We ran r2SCAN molecular dynamics on the recoil ejection of SiCl3 from the surface of Si0.5Ge0.5(100)-(2×1), with one H on each dimer atom, then modified (added HCl: 2.4 per nm²) (kick along the outward normal to the group SiCl3 as a whole, which has 1 Si-Ge bond to the surface and whose Si lies 1.08 Å below the highest atom, 1.22 nm² cell at 0 K, one trajectory after a recoil of 3.928 eV) and found that its vertical displacement of SiCl3 at 22.79 fs is 0.52 angstrom, its vertical displacement of SiCl3 at 46.99 fs is 1.01 angstrom, its vertical displacement of SiCl3 at 77.79 fs is 1.52 angstrom, its vertical displacement of SiCl3 at 119.59 fs is 2.02 angstrom and its vertical displacement of SiCl3 at 185.59 fs is 2.51 angstrom.